Calculated properties

compound & space group & system & functional & remark & suppression of the phonon thermal conductivity at 300 K [%] & excess thermal resistivity at 300 K [m K/kW] \\
\hline
4H-SiC & P63mc & interstitial H, 4H polytype, charge +1, no free-carrier scattering, 1e20 defects/cm³, averaged over directions & HSE06 (partly with r2SCAN force constants) + T-matrix and Boltzmann transport & the same calculation in r2SCAN missed its lab check on dopants that give free carriers; the defect's scattering is probably a little low; rough, as an atom is too loosely held to be harmonic & 49 & 2.0 \\